| crystal | symmetry | system | method | remark | result | experiment |
|---|---|---|---|---|---|---|
| ordered CuCl0.75Br0.25 | P3m1 | - | GFN1-xTB (tight binding) | - | lowest Γ-point phonon frequency excluding acoustic modes (imaginary reported as negative) 32.69 cm^-1 | - |
| In2SrAs2 | P6_3/mmc | -1.2% uniaxial strain along [11-20] | GGA-PBEsol | - | lowest Γ-point phonon frequency excluding acoustic modes (imaginary reported as negative) 31.10 cm^-1 | - |
| CuMgO2 | P-6m2 | - | MACE-MPA-0 (machine-learned potential) | - | lowest Γ-point phonon frequency excluding acoustic modes (imaginary reported as negative) 172.2 cm^-1 | - |
| ordered Zr0.5Ti0.5S2 | P2/c | - | r²SCAN | - | lowest Γ-point phonon frequency excluding acoustic modes (imaginary reported as negative) -27.21 cm^-1 | - |
| AlIn2As3 | I-4m2 | on the lattice of In2AlP3 | PET-OMAD-S (machine-learned potential) | - | lowest Γ-point phonon frequency excluding acoustic modes (imaginary reported as negative) 30.61 cm^-1 | - |
| SrAg2Zn2 | I4/mmm | - | PET-OMAD-S (machine-learned potential) | - | lowest Γ-point phonon frequency excluding acoustic modes (imaginary reported as negative) 53.75 cm^-1 | - |
| InYN2 | P3m1 | - | MACE-MPA-0 (machine-learned potential) | - | lowest Γ-point phonon frequency excluding acoustic modes (imaginary reported as negative) 54.83 cm^-1 | - |
| rutile SnO2 | P4_2/mnm | +2.4% biaxial strain in the (110) plane, other dimensions held | rigid-ion Morse (force field) | - | lowest Γ-point phonon frequency excluding acoustic modes (imaginary reported as negative) 163.5 cm^-1 | - |
| NiO | - | free-standing 2D crystal, +2% biaxial strain in its plane | PET-OMat-S (machine-learned potential) | - | lowest Γ-point phonon frequency excluding acoustic modes (imaginary reported as negative) 281.8 cm^-1 | - |
| Cu2O | Pn-3m | -1.5% uniaxial strain along [111] | GGA-PBEsol | - | lowest Γ-point phonon frequency excluding acoustic modes (imaginary reported as negative) 60.65 cm^-1 | - |
| Ga2BiN3 | Imm2 | - | GGA-PBEsol | - | lowest Γ-point phonon frequency excluding acoustic modes (imaginary reported as negative) 81.63 cm^-1 | - |
| SnGeTe4 | Cmmm | - | MACE-MPA-0 (machine-learned potential) | doubtful: it relaxed to a cell whose proportions differ from the given one's by over 8% | lowest Γ-point phonon frequency excluding acoustic modes (imaginary reported as negative) -53.42 cm^-1 | - |
| PdLi2O2 | Immm | +1% biaxial strain in the (100) plane | PET-OMat-S (machine-learned potential) | - | lowest Γ-point phonon frequency excluding acoustic modes (imaginary reported as negative) 210.1 cm^-1 | - |
| ordered Ga0.5Al0.5P | P3m1 | +1.6% uniaxial strain along [0001] | GFN1-xTB (tight binding) | - | lowest Γ-point phonon frequency excluding acoustic modes (imaginary reported as negative) 83.86 cm^-1 | - |
| NbHfCN | P4/mmm | - | GGA-PBEsol | - | lowest Γ-point phonon frequency excluding acoustic modes (imaginary reported as negative) 174.6 cm^-1 | - |
| GaN | - | sheet | r²SCAN | - | lowest Γ-point phonon frequency excluding acoustic modes (imaginary reported as negative) 270.2 cm^-1 | - |
| zinc-blende GaAs | - | -4.5% uniaxial strain along [111], other dimensions held | bond-order (force field) | - | lowest Γ-point phonon frequency excluding acoustic modes (imaginary reported as negative) 319.7 cm^-1 | - |
| ordered Hf0.5Ti0.5Se2 | Pc | - | SevenNet-0 (machine-learned potential) | - | lowest Γ-point phonon frequency excluding acoustic modes (imaginary reported as negative) 33.86 cm^-1 | - |
| GaInMgO4 | Imma | - | GGA-PBEsol | - | lowest Γ-point phonon frequency excluding acoustic modes (imaginary reported as negative) 93.09 cm^-1; average high-frequency dielectric constant 3.876; long-wavelength refractive index n∞ averaged over polarisation directions 1.969 | - |
| W3MoS12 | P4mm | - | PET-MAD-S 1.6 (machine-learned potential) | - | lowest Γ-point phonon frequency excluding acoustic modes (imaginary reported as negative) -90.49 cm^-1 | - |
| SnMoS4 | P2/m | - | r2SCAN+rVV10 | - | lowest Γ-point phonon frequency excluding acoustic modes (imaginary reported as negative) -75.96 cm^-1 | - |
| ordered GaTe0.25Se0.75 | P3m1 | -3% biaxial strain in the (0001) plane, other dimensions held | PBE+D3(BJ) | - | lowest Γ-point phonon frequency excluding acoustic modes (imaginary reported as negative) 21.29 cm^-1 | - |
| ReO3-type WO3 | - | -0.5% biaxial strain in the (001) plane | GGA-PBE | - | lowest Γ-point phonon frequency excluding acoustic modes (imaginary reported as negative) -290.2 cm^-1 | - |
| HfO2 | P-3m1 | - | PBE+D3(BJ) | - | lowest Γ-point phonon frequency excluding acoustic modes (imaginary reported as negative) 280.4 cm^-1; average high-frequency dielectric constant 4.031; long-wavelength refractive index n∞ averaged over polarisation directions 2.008; optical anisotropy Δn (ne − no) -0.547 | HfO2 (phase not stated): electronic permittivity = 4 (refractive index squared), refractive index = 1.95 (infrared) |